Co₃Ni₄H₃ [R3̄m, rhombohedral] by r2SCAN -> magnetic moment 0.43 μ_B/atom
ScNbF₇ [Cmmm, orthorhombic] by r2SCAN+rVV10 -> magnetic moment 0.00 μ_B/atom
CaNF [P4/nmm] by r2SCAN -> magnetic moment 0.00 μ_B/atom
Bi₂IrO₅ [P1, triclinic] by r2SCAN+rVV10 -> magnetic moment 0.00 μ_B/atom
AlGe₅ [Cmmm, orthorhombic] by r2SCAN -> magnetic moment 0.00 μ_B/atom
Pb₂TiO₃ [P4mm, tetragonal] by r2SCAN+U+rVV10 -> magnetic moment 0.00 μ_B/atom
Sr3BiO5 [P4/mmm] by r2SCAN (remark: the magnetic order is undecided) -> magnetic moment 0.00 μ_B/atom
CsMgMnSb2 [P42/mmc] by r2SCAN -> magnetic moment 0.80 μ_B/atom
YbHgI₂ [P3̄m1, trigonal] by r2SCAN -> magnetic moment 0.00 μ_B/atom
TiSbO2 [Cmc21] by r2SCAN+U+rVV10 -> magnetic moment 0.00 μ_B/atom
Ga₂CrO₅ [P1̄, triclinic] by r2SCAN+U (remark: the magnetic order is undecided) -> magnetic moment 0.25 μ_B/atom
Sb₄As₂Te₃ [P6̄m2, hexagonal] by r2SCAN+rVV10 -> magnetic moment 0.00 μ_B/atom
NaSrCaF₅ [P2₁2₁2₁, orthorhombic] by r2SCAN -> magnetic moment 0.00 μ_B/atom
Sc2Ge5 [Imma] by r2SCAN -> magnetic moment 0.00 μ_B/atom
Rh₂SbTe₆ [Pnnm, orthorhombic] by r2SCAN+rVV10 -> magnetic moment 0.00 μ_B/atom
Sb₂N₂S₃F₁₂ [C2, monoclinic] by r2SCAN+rVV10 -> magnetic moment 0.00 μ_B/atom
V₆AsP [Pm3̄, cubic] by r2SCAN -> magnetic moment 0.00 μ_B/atom
Ca2MoCu [Immm] by r2SCAN (remark: the magnetic order is undecided) -> magnetic moment 0.01 μ_B/atom
Lu2ZrO5 [P-1] by r2SCAN -> magnetic moment 0.00 μ_B/atom
TiTa₃O₆ [R3̄, rhombohedral] by r2SCAN+U+rVV10 -> magnetic moment 0.00 μ_B/atom
WOI₂ [P1̄, triclinic] by HSE06+D3 -> magnetic moment 0.00 μ_B/atom
Sc₂VN₃ [P6₃/mmc, hexagonal] by r2SCAN -> magnetic moment 0.00 μ_B/atom
Pd₂S [Immm, orthorhombic] by r2SCAN+rVV10 -> magnetic moment 0.00 μ_B/atom
SrSn₂ [R3̄m, rhombohedral] by r2SCAN+rVV10 -> magnetic moment 0.00 μ_B/atom